Computed values

When an O atom (neighbours In at 2.05 Å (which has 4 O), In at 2.08 Å (5 O), In at 2.13 Å (6 O)) in reduced-density amorphous InGaZnO₄ (ρ = 5.24 g cm⁻³) (melt-quench model no. 8, without defects) is calculated with r2SCAN ΔSCF (remark: not checked against measurements; a learned potential made the glass), the O 1s core-level shift (CLS) from the mean O binding energy in the pristine film is -0.21 eV.
We ran r2SCAN ΔSCF on r2SCAN+rVV10 geometries on an O atom (in C6H15HfO3; bonded to C and Hf; one of 2 alike) of the adsorbed product of the step O-Hf(OiPr)3* + H2O → O-Hf(OH)(OiPr)2* + iPrOH (earlier: Hf(OiPr)4 monomer binds at O-H and loses OiPr as iPrOH) on α-cristobalite SiO2(101) with 4.9 single silanols per nm² (coverage 0.61 per nm²) (remark: not checked against measurements; the product may have lower forms) and found that its core-level O 1s binding-energy shift (relative to O bonded to C and Hf in gaseous Hf(OiPr)4) is 0.43 eV, its initial-state part of the O 1s shift (relative to O bonded to C and Hf in gaseous Hf(OiPr)4) is 0.94 eV and its final-state (screening) part of the O 1s shift (relative to O bonded to C and Hf in gaseous Hf(OiPr)4) is -0.51 eV.